Crystal & Space group & System & Theory & a [Å] & Lattice constant c [Å] & avg. dopant–NN distance (6 neighbors) [Å] & ΔV/V (per-atom volumes) [%] \\
\hline
AgHF$_2$ & R$\bar{3}$m, #166 & cadmium replacing silver, 1 out of 8 & GGA-PBEsol & 3.648 & 14.40 & 2.259 & -0.385 \\